Computed values

When Ho4RhIn in F-43m is calculated with r2SCAN meta-GGA, the bulk modulus K is 68 GPa.
We ran r2SCAN meta-GGA on RhPd2PtSn2 in Pmc2_1, No. 26 and found that its bulk modulus K is 161 GPa.
We ran r2SCAN meta-GGA on Ti4GaC3 in P63/mmc and found that its bulk modulus K is 187 GPa.
When C12H12F12 in P-1, No. 2 is calculated with r2SCAN+rVV10, the bulk modulus K is 13 GPa.
We ran r2SCAN meta-GGA on Sc6Sb3As2Se in C2/m and found that its bulk modulus K is 79 GPa.
When Gd (P63/mmc) is measured, the bulk modulus is 38.3 GPa (measurement temperature between 1 and 300 K). When Gd in R-3m is calculated with r2SCAN meta-GGA, the bulk modulus K is 38 GPa.
We ran r2SCAN meta-GGA on Nb4Mo3Rh in Pmmm, No. 47 and found that its bulk modulus K is 226 GPa.
We ran r2SCAN meta-GGA on pyrochlore Tm2Ru2O7 and found that its bulk modulus K is 218 GPa.
When LaYBi2 in R-3m, No. 166 is calculated with r2SCAN+rVV10, the bulk modulus K is 56 GPa.
When Zr2TiPd in P4/mmm is calculated with r2SCAN meta-GGA, the bulk modulus K is 117 GPa.
We ran r2SCAN+rVV10 on AuScTe2 in P-421m and found that its bulk modulus K is 58 GPa.
We ran r2SCAN meta-GGA on AgMg5O6 in C2/m, No. 12 and found that its bulk modulus K is 157 GPa.
We ran r2SCAN meta-GGA on Ca2Zn6Sn in P-3m1, No. 164 and found that its bulk modulus K is 59 GPa.
When Hf3In5 in Cmmm, No. 65 is calculated with r2SCAN meta-GGA, the bulk modulus K is 95 GPa.
When FeCo5Ga2 in I4/mmm, No. 139 is calculated with r2SCAN meta-GGA, the bulk modulus K is 180 GPa.
We ran r2SCAN+rVV10 on Y4SiSbTe2 in P2/m, No. 10 and found that its bulk modulus K is 66 GPa.